Calculated properties

r²SCAN run on zinc-blende ZnTe, Hᵢ center, charge +1, C3v symmetry, atom: the defect's H, with 1 Te and 1 Zn as neighbours finished: Te–H–Zn bond angle = 179 deg